At the GGA-PBEsol level, cation-codoped polar orthorhombic Hf0.5Zr0.5O2 containing La (6.25% of cation sites) and Ta (6.25% of cation sites) (clamped to the polar phase's (001) plane at 0% biaxial strain, in its own lowest orientation, one quasi-random Hf14Zr14La2Ta2O64 cell) (remark: not checked against measurements) shows a smallest pseudocubic lattice constant of 5.072 Å, an intermediate pseudocubic lattice parameter of 5.092 Å and a longest pseudocubic lattice parameter of 5.263 Å.
At the transition-state theory on rev-vdW-DF2//r2SCAN+rVV10 level, the reaction SiH4(g) → SiH3* + H* (dissociative adsorption; SiH3 goes to the Sb atom and H to the In atom) at two bonded surface atoms (bare In and bare Sb) on unpassivated clean InSb(110) surface (1.80 nm² cell) (remark: r2SCAN+rVV10 missed its lab check on barriers) shows a common logarithm of the barrier-crossing frequency per free site, in s⁻¹, from the gas at 1 Torr and 300 °C of -6.6, a common logarithm of the barrier-crossing frequency per free site, in s⁻¹, from the gas at 1 Torr and 400 °C of -5.2, a common logarithm of the barrier-crossing frequency per free site, in s⁻¹, from the gas at 1 Torr and 500 °C of -4.1, a log10[k(300 °C)/s⁻¹], starting from the adsorbed state of 0.6, a log10[k(400 °C)/s⁻¹], starting from the adsorbed state of 2.2 and a log10[k(500 °C)/s⁻¹], starting from the adsorbed state of 3.4.
At the r2SCAN with semicore states level, an O atom (bonded to 2 In and 2 Ga at 1.92 to 2.27 Å) in In-Ga-O in the amorphous phase (In:Ga at. ratio 1:2) (defect-free, quenched sample 5) (remark: such values missed their lab check; a learned potential made the glass; the sign means little, as η is near 1) shows a ¹⁷O QCC (C_Q) of 1.17 MHz.
According to HISS, a near-interface Ge dangling bond with two Si and one Ge back-bonds at SiO2 on strain-relaxed Si0.25Ge0.75(001) (0.9 Å into the Si0.25Ge0.75 from interface 1, total charge +1, reaction: Ge-H → bare Ge + H in a nearby bond) (remark: one path at one site in one model; an end point may not be fully relaxed; the products have a lower arrangement; the same calculation in HSE06 missed its lab check) has an energy of the final state relative to the neutral passivated site alone and a hole at the valence-band edge of Si0.25Ge0.75 of 2.18 eV.
According to RPBE//r2SCAN+rVV10, the removal of one surface atom as SrCl2(g) on tetragonal SrTiO3(001) surface with SrO termination, bare to begin with, plus 7.4 adsorbed HCl per nm² (1.21 nm² cell) (remark: not checked against measurements; a rebuilt layer, which a real surface needn't reach; an upper bound) has an energy of removal at the most favourable site found, using surface ligands where any are needed of 2.57 eV.
At the HSE06 on r2SCAN geometries level, an O atom (bonded to 3 In, 1 Ga and 1 Zn; to 2 In, 1 Ga and 1 Zn without the defect; 2.77 Å from the defect) at an O vacancy with one H 4.4 Å away (charge -1; as H on metal; the missing O was bonded to 3 In; the metals nearest to the vacant site are In at 1.5 Å, In at 2.2 Å, Ga at 2.5 Å, In at 2.7 Å and In at 3.5 Å) in a-InGaZnO (In:Ga:Zn = 3:1:2) (remark: such values missed their lab check; a learned potential made the glass; it may ionize in a larger cell; metals trap two of the electrons, and in HSE06 such forms are almost never as stable as charge +1; includes a lasting rearrangement of the glass) shows a ¹⁷O QCC (C_Q) of -3.21 MHz.
At the PBEsol on r2SCAN geometries level, a recoiling B atom in BN (F-43m) (bonded to 4 N, 184-atom cell at 0 K, kicked along [-1 0.15 0.55], 46° from pointing at a bonded neighbour, on a line that passes 0.7 Å from the N atom 2.9 Å ahead, one trajectory after a recoil of 97.2 eV) (remark: not checked against measurements) shows a trajectory maximum of E_pot − E_pot(perfect crystal) of 77.11 eV.
According to BEEF-vdW on rescaled rev-vdW-DF2 geometries, inward diffusion of O on N-terminated ε-TaN (10-11) (1.2 O atoms/nm², from its most stable site on the surface to that up to 2.15 Å deep) (remark: not checked against measurements) has an overall energy barrier without zero-point correction of 2.70 eV.
According to r²SCAN, mode I cleavage on (100) in CuAu (No. 123) (L10 structure, cut between atomic planes 2.01 Å apart, with Cu and Au outermost on both sides) has a cohesive stress at a rigid separation of 1.05 Å of 13.2 GPa, a cohesive stress at a rigid separation of 1.4 Å of 9.01 GPa, a cohesive stress at a rigid separation of 1.9 Å of 4.94 GPa, a cohesive stress at a rigid separation of 2.6 Å of 1.97 GPa and a cohesive stress at a rigid separation of 3.6 Å of 0.48 GPa.
According to r2SCAN+rVV10, a surface Hf atom (bonded to 4 O, and to 2 Cl of the adsorbate; 0.8 Å below the adsorbate-free surface's top heavy atom) beside intact adsorbed HfCl4 on clean (001)-oriented monoclinic HfO2 surface (coverage 0.95 per nm²) (remark: the surface is metastable, as it has a lower form; partly dissociated, with a bond stretched by over 18%; a bond of the surface opens) has a minimum bond distance r_min(Hf–O) of 1.91 Å, a largest bonded Hf–O distance of 2.17 Å, a shortest Hf–Cl_ads bond distance of 2.62 Å and a longest Hf–Cl(ads) bond length of 2.80 Å.
According to DFT-LDA, perovskite CaTiO3 with 1 La for Ca and 1 K for Ca in 8 formula units (lowest arrangement found, stress-free, space group R3, pseudocubic axes a ≤ b ≤ c, single domain at 0 K and fixed strain) (remark: the same calculation in r2SCAN+rVV10 missed its lab check; the perovskite cell's tilts and polarity may come from its cation order; the cell is polar, so this may be a frozen ferroelectric's response; r2SCAN+rVV10 overestimates undoped CaTiO3's permittivity) has a lowest eigenvalue of ε(0) of 52.1, an intermediate principal static dielectric constant of 144 and a maximum static dielectric eigenvalue ε_max of 144.
According to PBEsol ΔSCF on r2SCAN+rVV10 geometries, an N atom (bonded to 2 H and C, and to La of the surface; donating 2 H bonds to O) of intact adsorbed aniline on bare hexagonal La2O3(0001) (coverage 0.83 per nm²) (remark: its lab check passed, but had no case like this; a little less sure, as it converged slowly) has a N 1s core-level binding energy (CLBE, from the surface's pre-adsorption vacuum level, aligned to one measured peak) of 404.06 eV.
At the HSE level, a pair made of Al replacing Si and a Si-on-C antisite in 4H-SiC (No. 186) (on the quasi-cubic site of C and the quasi-cubic site of Si, net spin 1 μB at charge 0 and 0 μB at charge -1) (remark: the pair isn't bound at some charges; such energies were too low in their lab check) shows a vertical optical emission energy, conduction band to defect, charge 0 before capture of 1.26 eV, a vertical excitation energy from the defect level to the CBM, initial charge state -1 of 2.10 eV, a vertical transition energy for radiative hole capture, initial charge state -1 of 1.04 eV and a vertical valence-band-to-defect transition energy, initial charge 0 of 1.88 eV.
According to r²SCAN, the Ag interstitial in wurtzite BeO (remark: may be far off, from a poor partition) has a Q_Bader(Ag), q = +3 of 1.15 e, a Q_Bader(Ag), q = +2 of 0.90 e and a Q_Bader(Ag), q = +1 of 0.52 e.
According to rev-vdW-DF2//r2SCAN+rVV10, the reaction Si2H6(g) + H* → SiH3* + SiH4(g) (exchange with a surface group; the molecule's Si atom bonds to the surface group's H atom, and the rest of the molecule stays on the surface) at a surface P atom on hydrogen-covered GaP(001)-(2×2) surface (one H on each dimer, 1.18 nm² cell) (remark: not checked against measurements) has an activation energy from the adsorbed state of 1.67 eV, a saddle-point energy relative to the reactant asymptote of 1.21 eV, a backward activation energy from the adsorbed product complex of 1.23 eV and a largest energy rise from any state to any later state along the reaction coordinate, including product desorption of 1.67 eV.
At the r2SCAN+rVV10 on rescaled r2SCAN geometries level, one Cl atom captured by the B monovacancy in HfB2 (No. 191) (Cl next to 1 B) (remark: not checked against measurements) shows a ZPE-uncorrected E_bind(Cl_i–vacancy) with attraction taken as positive of 6.21 eV and an energy released when the vacancy captures an interstitial Cl atom (positive if exothermic, with r²SCAN zero-point correction) of 6.25 eV.
At the rev-vdW-DF2//r2SCAN+rVV10 level, the reaction In(OCH3)* + F* + Si(CH3)3(OCH3)(g) → In(OCH3)2* + SiF(CH3)3(g) at a top In atom (originally bonded to 3 O and 3 F) on fluorinated bixbyite In2O3(111) with 3.4 F/nm² (1.78 nm² cell) (remark: not checked against measurements) shows a ΔE of ligand uptake of -0.42 eV.
According to r2SCAN molecular dynamics, one impact of a neutral 50 eV Ar atom on monolayer of WSe2 (incident along the normal, on a line that passes 1.12 Å from Se at the top and 1.16 Å from W 1.7 Å below the top, slab at 0 K) (remark: not checked against measurements; one trajectory, not a mean) has a reflected Ar kinetic energy of 4.71 eV, a final-to-initial energy ratio of scattered Ar of 9.4 %, an angle of reflection θr of Ar relative to the normal of 20 deg, a scattering angle θ of reflected argon (from the direction of incidence) of 160 deg, a kinetic energy of the Se2 ejected from the front of 1.49 eV and an exit angle of the Se2 ejected from the front (from the normal) of 41 degrees.
At the ωB97X-D3(BJ) level, the gas-phase Ir(hfac)(CO) + CH3CH2I oxidative addition yielding Ir(C2H5)(hfac)I(CO) (hfac: hexafluoroacetylacetonate) shows an entropy of activation at 298 K with respect to the free reactants (singlet channel, 1 bar standard state) of -183.6 J/(mol K) and a zero-point vibrational energy contribution to the enthalpy of activation from separated reactants along the singlet path of -1.2 kJ/mol.
At the r2SCAN ΔSCF on r2SCAN+rVV10 geometries level, a Cl atom (in BCl2; bonded to B; one of 2 alike) of reacted BCl3 (split into BCl2F (with F from the slab, with no bond to the surface) and Cl (on Si)) on Si(111), with one F on each top Si atom (coverage 0.87 per nm²) (remark: its lab check passed, but had no case like this; an idealized termination; other products may be lower) shows a Cl 2p3/2 core-level binding energy (CLBE, from the surface's pre-adsorption vacuum level, aligned to one measured peak) of 206.09 eV.
According to r2SCAN ΔSCF on r2SCAN+rVV10 geometries, a C atom (bonded to 3 C) of intact adsorbed Pt(MeCp)Me3 on Ru(0001), with a quarter layer of O in hcp hollows (2×2) (coverage 0.99 per nm²) (remark: not checked against measurements; partly dissociated, with a bond stretched by over 18%) has an initial-state part of the C 1s shift (relative to C bonded to 3 C and Pt in gaseous Pt(MeCp)Me3, after adding the adsorbate-free surface's work function) of 0.48 eV and a final-state (screening) part of the C 1s shift (relative to C bonded to 3 C and Pt in gaseous Pt(MeCp)Me3, after adding the adsorbate-free surface's work function) of -2.28 eV.
According to optB88-vdW//rev-vdW-DF2, decomposition of surface-bound Mo(PF3) to surface-bound Mo and PF3 on Mo/N-terminated β-Mo2N(001) (remark: the same calculation in rev-vdW-DF2 missed its lab check; further bonds break past the saddle; the top lies below the separated reactants or products) has an activation energy from the adsorbed reactant of 0.19 eV.
At the PBEsol ΔSCF on r2SCAN+rVV10 geometries level, an O atom (in C11H20O2; bonded to H and C; donating an H bond to O) of reacted 2,2,6,6-tetramethyl-3,5-heptanedione (enol) (inserted into a surface Si-N bond) on amorphous Si3N4 with 4.3 NH2 and 4.3 NH per nm² (coverage 0.43 per nm²) (remark: not checked against measurements; one small patch, and a learned potential made the glass; the surface is metastable, as it has a lower form; other products may be lower) shows a core-level O 1s binding-energy shift (relative to O bonded to H and C in gaseous Hthd) of -1.55 eV.
At the HSE level, interstitial H next to interstitial H in theta-Al2O3 (C2/m) (charge -1, spin 1/2, about C1 symmetry, nucleus: O with 3 Al at 1.76 to 1.86 Å, 2.34 Å from the atom with the most spin) (remark: this charge is never the stable one) shows a PAW-sphere p spin population of the atom of 0.034 electrons.
At the r2SCAN+rVV10 on rescaled rev-vdW-DF2 geometries level, a layer of O atoms adsorbed on the (011) surface of PtSi terminated by Si (axes b < a < c, 5.1 O atoms/nm²) (remark: the same calculation in rev-vdW-DF2 missed its lab check on pure metals; the layer reconstructs the surface, and other reconstructions may be lower) shows an E_ads per O atom vs. gas-phase H2O − H2, negative when exothermic of -1.24 eV.
According to rev-vdW-DF2, the band of the O-H stretch of OH bonded to Hf (the 2nd highest in wavenumber of 3 such; one mode per cell) at the reacting site before the step Hf-O-H* + Zr(NMe2)4 → Hf-O-Zr(NMe2)3* + HNMe2 (earlier: HfCl4 binds at O-H and loses Cl as HCl, then H2O replaces the grafted group's Cl with OH, releasing HCl (three times)) on Q³ α-cristobalite SiO2(101) surface (4.9 SiOH nm⁻²) (1.6 nm² cell) (remark: not checked against measurements) has an IR band intensity per simulation cell (electric field along the surface normal) of 0.9 km/mol.
According to RPBE//rev-vdW-DF2, Co(CO)3(NO) adsorbed on the I-precovered (4.3 nm⁻²), Co/Si-terminated CoSi(100) surface (1.17 nm² cell) (remark: the same calculation in rev-vdW-DF2 missed its lab check on clean surfaces; the surface itself rearranges; an adsorbed state may be short-lived; a pose with a barely broken bond is lower; it may split as it lands) has a ΔE_ads relative to the clean surface (positive = weaker adsorption) of 1.16 eV.
According to HSE06-D3(BJ)//r2SCAN+rVV10, the ligand transfer F* + AlCl(CH3)2 → CH3* + AlFCl(CH3), which hands CH3 to a top Mg atom (originally bonded to 5 F) on (110) facet of MgF2 (1.58 nm² cell) (remark: r2SCAN+rVV10 missed its lab check on barriers; a higher saddle may lie on the way; a lower path may exist; the barrier may be largely the molecule's release from another site; the saddle may be that of another motion) has an activation energy from the adsorbed state of 1.66 eV, a saddle-point energy relative to the separated reactants of -0.34 eV and a backward barrier from the adsorbed product state of 0.34 eV.
According to HSE, a pair made of the O self-interstitial and the O self-interstitial in cubic Y2O3 (charge -1, spin 1/2, about C1 symmetry, nucleus: O with 4 Y at 2.22 to 2.29 Å, 2.78 Å from the atom with the most spin) (remark: this charge is never the stable one) has a ¹⁷O isotropic hyperfine coupling constant of -5.16 MHz, an A_dip(¹⁷O) (A∥ = A_iso + 2A_dip) of -4.87 MHz, a ¹⁷O quadrupolar coupling constant CQ of -0.76 MHz, an asymmetry parameter η of 0.73, an integrated spin magnetization in the atom's Voronoi volume of 0.027 electrons and a site-projected net spin of s character (PAW sphere) of 0.001 electrons.
At the r²SCAN level, mode I cleavage on (01-12) in LiTaO3 (No. 161) (LiNbO3-type structure, cut between atomic planes 1.03 Å apart, with Li outermost on one side and O on the other) shows a cohesive stress at a rigid separation of 0.15 Å of 16.1 GPa, a cohesive stress at a rigid separation of 0.3 Å of 23.1 GPa, a cohesive stress at a rigid separation of 0.45 Å of 25.2 GPa, a cohesive stress at a rigid separation of 0.6 Å of 24.6 GPa, a cohesive stress at a rigid separation of 0.8 Å of 21.5 GPa and a cohesive stress at a rigid separation of 1.05 Å of 17.3 GPa.
At the DD-r2SCAN level, a pair made of P replacing Si and Ti replacing Hf in hafnon (HfSiO4) (in its lowest form at each charge) (remark: the supercell may bias an open shell's anisotropy; not checked against measurements) shows a strain derivative of the defect formation energy, dE_f/dε, for biaxial tension in the (001) plane, q = -1, EF at the VBM of -80 meV/%, a strain sensitivity of the defect formation energy under [100] uniaxial tensile stress, signed minimum over orientations (q = -1, Fermi level at VBM) of -45 meV/% and a formation energy change per unit tensile strain under [100] uniaxial stress, highest value over orientations, q = -1, EF at the valence band maximum of -30 meV/%.
At the HSE level, a pair made of Be replacing Ga and In replacing Ga in β-Ga2O3 (charge +1, spin 1, on the Ga site with 4 O at a mean 1.84 Å and the Ga site with 6 O at a mean 2.00 Å, about C1 symmetry, nucleus: Ga with 6 O at 1.91 to 2.11 Å, 4.19 Å from the atom with the most spin) (remark: the isotropic part lacks core polarization) shows an A_iso(⁶⁹Ga) of -16.4 MHz and a b(⁶⁹Ga) (axial hf term, A∥ = a + 2b) of -0.17 MHz.